When a (100) film of Zr$_4$PtCu (thickness ≈ 10 Å, Ti substituted for the outermost Zr) is calculated with PBEsol, the vacuum work function is 3.70 eV. When the (100) face of Fe2CeP2 in I4/mmm, No. 139 (5.7 Å film) is calculated with PBEsol, the vacuum work function is 4.07 eV. When the Mg$_6$PtAg$_2$(10$\bar{1}$1) surface in P$\bar{3}$m1, No. 164 (11.0 Å thick) is calculated with mBEEF, the vacuum work function is 3.45 eV. When the Sr$_8$RhAu$_2$(010) surface in C2/m, No. 12 (9.6 Å thick) is calculated with r²SCAN, the vacuum work function is 2.43 eV. We ran PBEsol on a (11-20) film of titanium monoselenide (thickness ≈ 8 Å, S substituted for the outermost Se) and found that its vacuum work function is 3.60 eV. We ran LDA on the La$_2$CuSi(11$\bar{2}$0) surface in R3m, No. 160 (6.3 Å thick) and found that its vacuum work function is 3.26 eV. We ran PBEsol on the Ni$_2$SnSb(11$\bar{2}$0) surface in P$\bar{6}$m2, No. 187 (7.8 Å thick) and found that its vacuum work function is 4.70 eV. We ran HISS on the ZrAuAl$_2$(001) surface in Cmcm, No. 63 (13.4 Å thick) and found that its vacuum work function is 4.31 eV. When the (110) surface of Hf3Sb in I-4 (15.7 Å film) is calculated with HSE06, the vacuum work function is 3.55 eV. We ran rev-vdW-DF2 on the Pd$_5$Ag$_4$Zn(110) surface in P4/mmm, No. 123 (4.0 Å thick) and found that its vacuum work function is 5.05 eV. When the RhPd$_4$Ni$_4$(100) surface in I4/mmm, No. 139 (7.9 Å thick) is calculated with HSE06 (remark: doubtful: the cells may be in different spin or electronic states, so their differences needn't come from the stated change), the vacuum work function is 4.43 eV. When a (110) film of Ti$_3$WIr$_2$ (~9 Å thick ({110} of the parent cubic lattice), outermost Ir replaced by Rh) is calculated with PBEsol, the vacuum work function is 4.49 eV. When the Au$_6$Ag$_2$Zn$_3$(100) surface in C2/m, No. 12 (9.2 Å thick) is calculated with HSE06, the vacuum work function is 4.50 eV. We ran r²SCAN on the Sr$_2$CaGa$_2$Ge$_2$(010) surface in Immm, No. 71 (4.6 Å thick) and found that its vacuum work function is 2.80 eV. When the PdNi$_4$Cu$_4$(110) surface in I4/mmm, No. 139 (10.7 Å thick) is calculated with HSE06 (remark: doubtful), the vacuum work function is 4.31 eV. We ran AM05 on the CaGa$_2$Sn(100) surface in Pnma, No. 62 (10.7 Å thick) and found that its vacuum work function is 3.33 eV.